Computed values

We ran RPA@r2SCAN on ScPdNS in P4/mmm, tetragonal and found that its formation energy is -0.84 eV per atom.

We ran DFT-r2SCAN on KRbCd2Rh2Cl12 in C2, monoclinic and found that its formation energy is -1.33 eV per atom.

We ran DFT-r2SCAN on Pb4SnS4Te in I4mm, tetragonal and found that its formation energy is -0.55 eV per atom.

When RuRhNi3Al5 in P4mm, tetragonal is calculated with DFT-r2SCAN, the formation energy is -0.80 eV per atom.

When Ta2PdSb3 in P-4m2, tetragonal is calculated with r2SCAN-L, the formation energy is -0.09 eV per atom.

When Co2NiPd3 in P3m1, trigonal is calculated with DFT (LDA) (remark: doubtful: it includes the strain energy of another functional's geometry), the formation energy is 0.11 eV per atom.

When GaAlNSb in Cm, monoclinic (ordered, space group Cm, 58% unlike pairs) is calculated with DFT-r2SCAN, the formation energy is -0.30 eV per atom.

When ZrTiMo2S8 in P-6m2, hexagonal is calculated with MS-B86bl (remark: doubtful: it includes the strain energy of another functional's geometry), the formation energy is -0.92 eV per atom.